Simulation summary

Calculations on V_Ga–O_P in cubic GaP (charge -1, spin 1/2, about C1 symmetry, nucleus: P with 3 Ga at 2.33 to 2.37 Å, with the most spin) with DFT-HSE06 yield a site spin magnetisation (Voronoi-cell integration) of 0.403 electrons, a s-orbital spin population in the atom's PAW sphere of 0.029 electrons, a site-projected net spin of p character (PAW sphere) of 0.214 electrons and a d-projected spin magnetization within the atom's PAW sphere of -0.001 electrons.